First-principles data

diamond cubic Si (space group Fd-3m, cubic), Mn on a lattice site, charge -1, spin 2, about Cs symmetry, nucleus: Si with 3 Si at 2.33 to 2.36 Å and 1 Mn at 2.47 Å, 2.47 Å from the atom with the most spin by DD-PBE0 on HSE06 geometries (remark: may be spin-contaminated; the isotropic part lacks core polarization) -> ²⁹Si isotropic hyperfine coupling constant 33.5 MHz, anisotropic ²⁹Si hyperfine constant b (A∥ = a + 2b) 4.64 MHz